Relaxed structures from a DFT study of an In vacancy near the interface of Al2O3 on cation-terminated In0.5Ga0.5As(001)

They can include metastable forms and reference structures, such as a clean host or a free molecule. Learned potentials proposed many of the starting structures, and made any amorphous part.

A periodic cell (Al116As96Ga56H4In55O196, charge +3), relaxed in HSE06:
523
Lattice="11.849 11.7451 0 -11.849 11.7451 0 0.4268 0.5867 31.418" pbc="T T T"
Ga -2.814 3.096 0.04
In -5.357 5.62 0.009
In 0.447 11.878 0.026
O 7.538 10.429 0.073
O -4.068 10.553 0.121
Ga -2.762 14.84 0.125
In -5.368 17.228 0.053
Ga 2.613 15.094 0.23
Ga 2.755 3.032 0.314
In -0.502 6.737 0.296
In -0.264 18.137 0.268
Ga 8.769 9.055 0.392
In 5.983 11.818 0.361
In -5.765 11.79 0.459
Ga -8.949 9.142 0.829
Ga 2.896 9.202 0.826
Ga -2.933 9.291 0.838
As 4.357 4.634 1.53
As 4.37 16.513 1.528
As -1.744 4.783 1.587
As 10.432 10.617 1.635
As 7.544 13.546 1.593
As -4.22 13.504 1.671
As -1.59 16.399 1.686
As -4.354 19.102 1.684
As -4.338 7.445 1.752
As 1.547 7.476 1.807
As 1.659 13.416 1.8
As -1.326 10.78 1.856
As -10.163 13.156 1.862
As 1.558 19.214 1.874
As -7.465 10.595 2.04
As 4.398 10.64 2.025
In 0.396 3.562 2.316
Ga 8.684 11.705 2.765
In 0.034 14.92 3.146
In -5.91 14.965 3.097
In 5.843 14.985 3.074
Ga 3.123 6.067 3.175
In 5.99 8.904 3.181
Ga -2.835 12.085 3.243
Ga -2.972 17.781 3.216
Ga 3.105 17.838 3.233
In -0.029 20.862 3.243
Ga -2.973 6.142 3.302
In -5.855 8.952 3.284
In 0.079 9.138 3.279
Ga 2.96 12.091 3.388
Ga -8.848 11.991 3.532
As 1.64 4.569 4.485
As -4.218 10.509 4.634
As 7.597 10.492 4.6
As 1.686 16.354 4.633
As -1.547 19.275 4.643
As -4.353 4.615 4.659
As -1.54 7.609 4.678
As 4.353 7.586 4.697
As -7.369 13.49 4.731
As 4.411 13.546 4.719
As -1.545 13.554 4.732
As -4.324 16.345 4.691
As -7.521 7.612 4.754
As 1.664 10.54 4.791
As -10.29 10.498 4.919
In 0.123 6.111 6.011
As 0.044 0.336 6.061
Ga 2.986 3.153 6.068
In 5.98 6.118 6.144
Ga 9.026 9.065 6.081
In 5.986 11.98 6.075
In 0.095 17.836 6.108
In -5.896 6.151 6.198
Ga -2.892 9.081 6.168
Ga 3.029 9.066 6.204
In -5.79 11.957 6.16
In 0.032 12.04 6.179
Ga -2.924 14.95 6.201
Ga 3.013 14.963 6.195
Ga -8.838 9.025 6.321
Ga -3.213 3.514 6.493
As 10.493 10.599 7.522
As -10.248 13.325 7.546
As 4.339 4.627 7.578
As -1.46 4.721 7.628
As -4.254 7.602 7.628
As 1.65 7.555 7.596
As 7.612 7.639 7.581
As -7.408 10.52 7.648
As -1.535 10.539 7.633
As 4.433 10.538 7.618
As 7.592 13.402 7.621
As 1.663 13.478 7.64
As -1.517 16.417 7.615
As -4.255 13.449 7.656
As 4.402 16.396 7.656
As 1.652 19.259 7.675
In 0.062 3.127 9.075
Ga 3.033 6.11 9.067
Ga -2.874 6.179 9.126
In -5.843 9.047 9.143
In 0.062 9.05 9.07
In 6.009 9.062 9.093
Ga -8.804 11.941 9.11
Ga -2.883 11.992 9.13
Ga 3.043 12.004 9.087
Ga 9.062 12.01 9.089
In -5.876 14.941 9.072
In 0.06 14.941 9.112
In 5.994 14.931 9.13
Ga 3.048 17.838 9.15
Ga -2.878 17.897 9.063
In 0.104 20.793 9.104
As 1.65 4.65 10.509
As 4.416 7.558 10.536
As 1.656 10.527 10.525
As 7.654 10.523 10.512
As -7.473 13.478 10.534
As -4.259 16.433 10.517
As -4.228 4.674 10.551
As -1.495 7.597 10.59
As -10.194 10.523 10.576
As -4.247 10.52 10.586
As -1.511 13.459 10.583
As 4.409 13.457 10.571
As 10.355 13.458 10.602
As 1.65 16.413 10.583
As -1.517 19.342 10.551
As 4.419 19.304 10.592
Ga -2.865 3.229 12.043
Ga 3.018 3.214 11.997
Ga 3.01 9.028 11.961
Ga 8.965 9.035 12.032
In -5.826 12.044 12.014
In 6.081 12.025 12.002
Ga -2.881 14.976 12.004
Ga 3.03 14.955 12.019
Ga 3.01 20.768 12.011
In 0.098 6.112 12.065
In 6.038 6.138 12.058
Ga -2.893 9.039 12.057
In 0.089 11.984 12.06
In 11.943 11.983 12.103
In 0.083 17.895 12.078
In 6.049 17.875 12.088
As 4.417 10.498 13.334
As -7.455 10.514 13.369
As 1.652 1.812 13.493
As -1.48 4.643 13.546
As 4.408 4.653 13.468
As 1.667 7.623 13.527
As -1.529 10.491 13.498
As 10.311 10.481 13.503
As 1.653 13.536 13.483
As 7.626 13.535 13.491
As -4.245 13.552 13.473
As -1.502 16.396 13.525
As 4.419 16.39 13.49
As -4.2 7.574 13.584
As -4.206 19.324 13.56
As 1.654 19.377 13.56
Ga -8.775 12.018 14.782
Ga 3.09 12.002 14.756
Ga 3.058 6.116 14.941
In -5.862 9.142 14.895
In 5.991 9.135 14.89
Ga -2.87 12.04 14.889
Ga 8.992 12.03 14.915
Ga 3.056 17.858 14.947
In -0.03 8.992 15.048
In -5.885 14.947 14.998
In 5.975 14.933 15.008
In 0.087 3.223 15.109
Ga -2.82 6.065 15.082
In 0.078 14.969 15.076
Ga -2.835 17.809 15.07
In -0.041 20.744 15.072
As -10.261 10.711 16.227
As 1.604 10.698 16.21
As -4.402 10.771 16.307
As 7.451 10.756 16.318
As -7.332 13.231 16.343
As 4.524 13.209 16.333
As 4.508 7.567 16.377
As 4.498 19.317 16.377
As 1.767 4.706 16.497
As 10.379 13.342 16.495
As -1.484 13.351 16.472
As -4.22 16.294 16.524
As 7.645 16.284 16.523
As 1.759 16.441 16.48
As -1.448 7.448 16.675
As -1.465 19.188 16.677
Ga 2.906 9.055 17.416
Ga 2.893 20.803 17.419
Ga -3.088 9.117 17.492
Ga 8.76 9.111 17.522
Ga 3.083 14.65 17.626
Ga -8.765 14.662 17.654
In -5.427 6.454 17.786
In 6.417 6.455 17.814
In -11.422 12.258 18.035
In 0.415 12.256 17.998
Ga -2.983 14.568 18.003
Ga 8.878 14.569 18.012
O 1.544 8.001 18.167
O 1.518 19.755 18.159
In 0.503 6.199 18.311
In -5.756 12.144 18.296
In 6.108 12.138 18.296
In 0.493 17.94 18.291
O -4.467 8.168 18.381
O 7.385 8.164 18.416
O 1.636 2.134 18.606
O 1.626 13.876 18.574
O -4 13.246 18.932
O 7.87 13.237 18.934
O 4.355 15.084 18.93
H -2.201 3.722 19.021
O -7.502 15.09 18.967
H -2.211 15.467 19.011
O -9.021 10.025 19.089
O 2.848 10.019 19.091
O -3.079 10.16 19.114
O 8.773 10.158 19.143
O 3.414 6.042 19.536
O 3.4 17.774 19.496
Al 1.39 8.984 19.604
O -7.488 12.459 19.607
O 4.368 12.454 19.593
Al 1.358 20.736 19.596
O -6.098 10.267 19.666
O 5.761 10.269 19.685
O 0.761 4.638 19.767
Al 4.606 4.847 19.812
Al -4.609 9.302 19.752
Al 7.245 9.304 19.782
O 0.747 16.388 19.751
Al 4.604 16.589 19.775
O -5.752 17.585 19.805
O 6.094 17.582 19.772
O -0.3 9.356 19.852
O -0.2 11.785 19.912
O -0.335 21.099 19.861
O 11.677 11.777 19.952
Al 1.19 2.974 20.092
Al -1.633 10.639 20.119
Al 10.213 10.655 20.15
Al -7.79 10.799 20.142
Al 4.07 10.797 20.145
Al 1.179 14.718 20.059
O -0.016 6.973 20.466
O -0.04 18.725 20.475
Al -7.447 14.002 20.595
Al 4.412 14.006 20.563
O -0.341 2.515 20.84
Al -3.81 13.231 20.754
Al 8.063 13.228 20.757
O -0.354 14.258 20.804
O -5.547 13.96 20.913
O 6.32 13.953 20.899
O 2.295 20.075 20.941
Al 3.146 6.828 21.019
O 2.314 8.334 20.965
Al 3.133 18.571 20.974
O 2.636 2.956 21.115
O -2.249 12.239 21.114
O 9.618 12.249 21.128
O 2.635 14.693 21.069
Al 0.51 5.531 21.249
O -4.617 8.213 21.189
O 7.228 8.227 21.226
Al 0.495 17.277 21.235
Al -5.61 6.715 21.339
Al -0.797 8.35 21.337
Al 6.24 6.724 21.371
O -2.221 9.533 21.398
O -7.053 15.784 21.399
O 4.799 15.774 21.356
Al -0.819 20.102 21.354
O -3.25 14.854 21.492
O 8.615 14.853 21.499
O -2.233 21.32 21.456
Al -0.403 12.596 21.604
Al 11.465 12.6 21.634
O -8.631 10.64 21.79
O 3.226 10.64 21.799
O -4.47 11.944 21.931
O 7.397 11.944 21.938
Al -1.521 15.039 21.921
Al -5.107 15.446 21.916
Al 6.759 15.442 21.893
Al -1.508 3.3 21.957
O 2.166 5.677 22.005
O 4.6 6.956 22.013
O 2.162 17.424 21.976
O 4.591 18.684 21.959
O -0.831 4.922 22.236
O -7.511 12.952 22.185
O 4.347 12.964 22.159
O -0.853 16.663 22.217
O 6.986 17.191 22.335
O -10.567 12.689 22.403
O 1.273 12.682 22.357
Al 3.107 15.839 22.413
O -4.869 17.199 22.368
Al 3.113 4.106 22.462
O -1.901 7.397 22.479
Al -3.309 8.552 22.484
Al 8.519 8.576 22.534
O 0.38 9.055 22.524
Al 2.195 9.268 22.478
O -1.938 19.151 22.479
O 0.376 20.804 22.53
Al 2.193 21.012 22.452
Al -5.828 12.854 22.613
Al 6.03 12.863 22.59
Al -2.835 11.5 22.801
Al 9.028 11.494 22.821
Al -8.946 12.119 22.832
Al 2.904 12.142 22.785
O -0.95 11.447 23.016
O 10.908 11.457 23.036
O -0.814 14.076 23.232
O -0.803 2.348 23.279
O 6.576 14.46 23.349
O -5.28 14.456 23.365
Al -1.496 6.039 23.495
Al -1.524 17.78 23.468
O 1.657 3.765 23.65
O 1.632 15.506 23.573
O 2.934 19.867 23.607
O 4.202 4.803 23.71
O 2.913 8.114 23.651
O -3.256 9.961 23.654
O 8.578 9.977 23.72
O 4.199 16.516 23.662
Al 1.072 2.08 23.804
Al 3.855 6.597 23.812
O -4.198 7.684 23.835
Al -0.011 10.228 23.805
Al 1.056 13.822 23.754
Al 3.843 18.32 23.751
Al 0.005 21.984 23.813
O 7.624 7.705 23.882
Al -4.471 5.973 24.01
O -2.977 12.909 23.958
O 8.888 12.91 23.98
Al -4.488 17.733 24.042
O 1.817 10.341 24.069
O 1.839 22.096 24.051
O -2.823 5.165 24.236
O 2.815 13.066 24.322
O -2.841 16.934 24.252
O -5.648 12.224 24.384
O 6.2 12.234 24.364
O -9.019 13.052 24.371
O -0.061 18.13 24.415
O -0.036 6.363 24.466
Al -4.479 13.528 24.6
Al 7.378 13.539 24.589
Al 1.213 16.87 24.679
O 5.296 18.547 24.724
Al 1.24 5.112 24.776
O 5.279 6.828 24.826
Al -1.505 13.432 24.884
Al 10.351 13.445 24.929
Al -3.63 8.944 25.084
Al 2.428 9.003 25.103
Al 2.453 20.739 25.066
Al 8.212 8.953 25.155
O -0.782 9.552 25.233
O 0.269 13.216 25.21
Al 5.089 16.483 25.204
O 6.859 16.554 25.233
O 2.663 17.694 25.2
O -0.787 21.313 25.235
O 0.275 1.486 25.26
O 2.688 5.936 25.314
Al -6.788 16.504 25.277
O -5.011 16.571 25.263
O -5.459 9.564 25.388
O 6.39 9.579 25.49
O -2.322 7.556 25.56
O -2.342 19.328 25.591
Al -3.265 4.142 25.718
Al -0.398 7.77 25.715
Al -3.283 15.889 25.714
Al -0.396 19.533 25.691
O -1.572 3.371 25.831
Al 6.066 11.276 25.829
Al 3.69 13.293 25.84
O -1.59 15.103 25.769
Al -6.411 8.165 25.859
Al -5.753 11.243 25.854
Al -8.133 13.269 25.891
O 4.631 14.849 25.939
Al 5.431 8.181 25.966
O -7.23 14.861 25.993
O -3.994 14.271 26.073
O 7.859 14.264 26.075
O 1.292 8.319 26.233
O 3.763 8.831 26.222
O 1.297 20.079 26.183
O 3.778 20.523 26.187
O -2.061 12.248 26.278
O 9.78 12.244 26.319
O 1.054 16.085 26.268
O 1.065 4.346 26.38
O -7.243 11.865 26.549
O 4.579 11.902 26.525
O -3.214 9.704 26.674
Al -1.522 10.509 26.677
Al 10.355 10.504 26.705
O 8.672 9.682 26.783
Al 0.755 12.81 26.814
Al 0.757 1.093 26.869
Al 2.656 16.892 26.934
O 4.567 17.169 26.88
O 4.576 5.424 26.989
O 0.29 11.188 27.039
O -0.638 18.308 27.023
Al -0.399 3.696 27.149
Al 2.66 5.145 27.07
Al -2.428 6.65 27.061
O -0.662 6.564 27.08
O -5.245 7.501 27.071
O -9.434 13.285 27.14
O 2.397 13.306 27.087
Al -0.39 15.411 27.052
Al -2.39 18.369 27.058
O 0.283 22.951 27.051
O 6.649 7.54 27.181
O -4.877 12.058 27.212
O 6.916 12.059 27.208
O -3.083 5.038 27.269
O -3.08 16.781 27.264
Al -3.358 13.013 27.353
Al 8.453 12.99 27.377
Al 2.654 8.16 27.612
Al 2.66 19.873 27.562
Al 4.849 15.5 27.691
Al -6.96 15.453 27.756
O -0.294 2.092 27.92
O -0.273 13.827 27.853
O 2.001 18.225 27.92
Al -4.185 8.852 28.006
O 1.997 6.511 28.055
Al 7.864 8.744 28.141
Al 5.63 18.116 28.112
Al 5.66 6.361 28.175
O -0.992 9.479 28.202
O 3.094 15.631 28.161
O -0.894 21.133 28.183
O 3.144 3.857 28.276
Al -6.417 12.156 28.339
Al 5.367 12.298 28.296
O 4.286 7.731 28.39
O 6.287 16.391 28.441
Al 0.366 17.923 28.379
O 4.211 19.349 28.399
Al 0.319 6.245 28.475
O -2.955 7.476 28.457
O -5.737 9.734 28.461
O -6.911 13.877 28.472
O 4.877 13.966 28.474
O -2.968 14.405 28.528
O -5.522 16.369 28.49
O -2.827 19.149 28.529
Al 0.388 10.456 28.605
O 8.839 14.393 28.55
O -0.071 16.241 28.649
O 2.033 21.307 28.644
Al 0.432 22.171 28.585
O 1.989 9.575 28.687
Al 3.049 13.806 28.713
Al -3.787 15.946 28.722
Al 8.014 15.949 28.697
O -0.011 4.525 28.781
O -2.626 12.058 28.835
Al -8.739 13.732 28.763
O 6.505 9.707 28.858
O 9.103 12.001 28.859
O 3.7 11.975 29.091
O -8.111 11.94 29.151
Al 10.453 13.132 29.199
Al -1.321 13.204 29.189
Al -1.844 8.509 29.43
Al -6.612 8.587 29.426
Al 5.319 8.589 29.53
O -3.386 9.517 29.493
Al -1.594 20.116 29.481
O -0.376 7.23 29.696
O 8.781 9.457 29.718
Al -8.769 10.488 29.737
Al 3.057 10.537 29.733
Al 7.817 10.99 29.665
O -0.091 11.817 29.694
O -0.203 18.877 29.669
O -0.136 23.507 29.671
O 6.163 7.05 29.833
O -5.648 7.121 29.751
Al -3.817 11.159 29.76
O -5.349 12.069 29.837
O 6.426 12.158 29.763
O 1.74 2.124 29.939
O 1.734 13.955 29.923
Al 0.61 15.316 30.014
Al 0.618 3.482 30.095
O -3.575 4.72 30.425
O -3.533 16.435 30.462
O -1 2.646 30.583
O -7.628 9.401 30.586
O 4.226 9.462 30.571
O -0.963 14.441 30.564
H -7.647 14.814 30.694
H 4.107 15.114 30.661
O 1.433 16.464 31.075
O -1.434 8.85 31.167
O -9.711 10.742 31.201
O 2.155 10.825 31.216
O -1.23 20.353 31.245
O 1.453 4.383 31.41
In -10.985 12.374 31.407
